- 4H-SiC, Cl-vacancy pair (Cl_{C}–V_{Si}), hk pair with h on the Si sublattice and k on the C sublattice, net magnetic moment 1 μB when the charge is +2 and 2 μB when it is +1: r2SCAN + one-dimensional multiphonon theory with HSE06 coupling (remark: the spin is unsure; may be a broken-symmetry spin state; other routes probably dominate; such values missed their lab check badly, and real capture can be far faster) direct multiphonon capture cross-section at 300 K (hole capture at charge +1) 5.6e-18 cm²
- isolated slab with 6 metal-atom layers built from bulk P21/c ZrO2 in the (001) orientation, 2×1 cell, bare, 1 Mg_Zr + 1 V_O per 54 Å² cell, dopants in the second cation layer: r2SCAN+rVV10 (remark: not checked against measurements) mean change on doping in the bond vectors of cation layer 1 (counted from the face near the dopants) 0.53 Å, mean change on doping in the bond vectors of cation layer 2 (counted from the face near the dopants) 0.64 Å, mean change on doping in the bond vectors of cation layer 3 (counted from the face near the dopants) 0.14 Å, mean change on doping in the bond vectors of cation layer 4 (counted from the face near the dopants) 0.05 Å, mean change on doping in the bond vectors of cation layer 5 (counted from the face near the dopants) 0.03 Å, mean change on doping in the bond vectors of cation layer 6 (counted from the face near the dopants) 0.02 Å
- B-doped Σ9 (114)[1-10] symmetric tilt grain boundary in fcc Rh, number of solute atoms per unit GB area = 0.82 nm⁻²: DFT (PBEsol) (remark: the same calculation in r2SCAN missed its lab check) segregation energy from its most stable site in bulk Rh (negative if bound) (most stable site) -0.65 eV
- wurtzite Al0.67Sc0.33N(0001) film sandwiched between two Pt(111) electrodes under short-circuit boundary conditions, 8 cation planes thick, ordered alloy with zigzag chains of the rarer cation, fcc Pt strained to fit the film, single domain, with 1/3 F added for each outermost cation at its top interface: LDA on r2SCAN+rVV10 geometries (remark: not checked against measurements; an interface reacted; such voltages were far off in lab checks, mostly with the wrong sign) built-in voltage (top electron barrier minus bottom, at zero displacement field) -0.43 V
- tetragonal (P42/nmc) HfO2 with Al on 3.12% of the cation sites and H on 1.56% of the anion sites, stress-free, one quasi-random Hf31AlO63H cell: DFT (PBEsol) (remark: the same calculation in r2SCAN+rVV10 missed its lab check; the tetragonal cell is distorted, and is tetragonal only on average) mean static permittivity (at fixed strain) 29.4, lowest principal static permittivity (at fixed strain) 18.7, middle principal static permittivity (at fixed strain) 31.8, highest principal static permittivity (at fixed strain) 37.5
- FE Hf0.5Zr0.5O2(111) (Pca2_1) between (111)-oriented rhodium plates with no voltage across them, 6 cation planes thick, ordered alloy, fcc Rh strained to fit the film, abrupt single-domain model, polarization counted from cubic fluorite, with 1/2 O removed for each outermost cation at its top interface: LDA on r2SCAN+rVV10 geometries (remark: not checked against measurements; such voltages were far off in lab checks, mostly with the wrong sign) built-in voltage (top electron barrier minus bottom, at zero displacement field) -0.21 V
- Ta4N5 (space group #87), interstitial W atom: RPBE on r2SCAN geometries (remark: not checked against measurements) solution energy (against bulk W) 2.99 eV
- adsorbed RuCl2(CO)3 on Ru(0001) with preadsorbed CH3 at 3.9 per nm², surface cell area 1.02 nm²: r2SCAN+rVV10//rev-vdW-DF2 (remark: the same calculation in rev-vdW-DF2 missed its lab check on clean surfaces; it may split as it lands; an adsorbed state may be short-lived) change in adsorption energy from the clean surface (positive if weaker) 0.52 eV
- gaseous RuCl3(OH), name: trichloro(hydroxo)ruthenium: binary-encounter-Bethe (BEB) theory on G0W0 levels//ωB97X-D3(BJ) (remark: not checked against measurements) total electron-impact ionization cross section at 10 eV 0.0195 Å², total electron-impact ionization cross section at 12 eV 0.476 Å², total electron-impact ionization cross section at 15 eV 2.48 Å², total electron-impact ionization cross section at 20 eV 6.58 Å², total electron-impact ionization cross section at 30 eV 12.0 Å², total electron-impact ionization cross section at 50 eV 16.5 Å²
- amorphous In-Ga-O with In:Ga = 1:5, O atom (bonded to 1 In and 2 Ga; 3.69 Å from the defect) at an O vacancy holding two H (charge +2; as one H on metal and a hydroxyl; the missing O was bonded to 3 Ga; nearest metals Ga at 1.9 Å, Ga at 1.9 Å, Ga at 3.1 Å, Ga at 3.8 Å and Ga at 3.9 Å): LAK on r2SCAN geometries (remark: such values missed their lab check; a learned potential made the glass) quadrupole coupling C_Q of ¹⁷O 6.04 MHz
- polar orthorhombic HfO2 (space group #29), Mg-H pair (Mg_{Hf}–H_{i}), charge 0, spin 1/2, about C1 symmetry, nucleus: O with 1 Mg at 2.10 Å and 2 Hf at 2.24 to 2.27 Å, with the most spin: r2SCAN on HSE06 geometries (remark: this charge is never the stable one; the electron may be partly the host's own) quadrupole coupling eQVzz/h of ¹⁷O -12.9 MHz, net spin on the atom (in its Voronoi cell) 0.768 electrons
- amorphous 1:3:2 indium-gallium-zinc oxide, Ga atom (bonded to 4 O; 2.84 Å from the defect) at an O vacancy holding one H (charge +1; as H on metal; the missing O was bonded to 2 Ga and 1 Zn; nearest metals Ga at 1.8 Å, Zn at 2.0 Å, Ga at 2.8 Å, Zn at 3.3 Å and Ga at 3.5 Å): HSE06 on r2SCAN geometries (remark: such values missed their lab check; a learned potential made the glass; includes a lasting rearrangement of the glass) quadrupole coupling C_Q of ⁷¹Ga 23.5 MHz
- F diffusion along the Σ7 (321)[-111] symmetric tilt grain boundary in bcc Mo: DFT (PBEsol) (remark: the same calculation in r2SCAN missed its lab check) segregation energy from its most stable site in bulk Mo (negative if bound) -2.57 eV
- gaseous BiOCl, name: chlorooxobismuth: G0W0@ωB97X-D3(BJ)//ωB97X-D3(BJ) (remark: not checked against measurements) binding energy of occupied level 2 (counted from the highest, with levels of like energy grouped) 10.7 eV, binding energy of occupied level 3 (counted from the highest, with levels of like energy grouped) 10.9 eV, binding energy of occupied level 4 (counted from the highest, with levels of like energy grouped) 12.0 eV, binding energy of occupied level 5 (counted from the highest, with levels of like energy grouped) 12.1 eV, binding energy of occupied level 6 (counted from the highest, with levels of like energy grouped) 12.8 eV, binding energy of occupied level 7 (counted from the highest, with levels of like energy grouped) 18.6 eV
- amorphous In-Ga-Zn oxide (In:Ga:Zn = 1:4:1), Ga atom (bonded to 4 O; 2.89 Å from the defect) at an O vacancy holding two H (charge 0; as two H on metals; the missing O was bonded to 1 In, 1 Ga and 1 Zn; nearest metals Ga at 1.7 Å, Zn at 2.1 Å, In at 2.3 Å, Ga at 3.3 Å and Ga at 3.7 Å): r2SCAN meta-GGA (remark: not checked against measurements; a learned potential made the glass; with the core hole its sign may differ) initial-state Ga 1s binding-energy shift (relative to its element's mean in the defect-free film) -0.08 eV, initial-state Ga 1s binding-energy shift (relative to the same atom without the defect) 0.18 eV
- amorphous Ga-Zn-O with Ga:Zn = 1:2, O atom (neighbours Ga at 1.86 Å (which has 4 O), Ga at 1.88 Å (5 O), Zn at 1.96 Å (4 O)), quenched structure 5, no defects, broadening of 1 eV, energy axis shifted so the ZnO peak matches experiment: LAK with a full core hole on r2SCAN geometries (remark: not checked against measurements; a learned potential made the glass) peak cross-section of the O K-edge absorption (1st of 2 peaks) 1.28 Mb, peak cross-section of the O K-edge absorption (2nd of 2 peaks) 0.47 Mb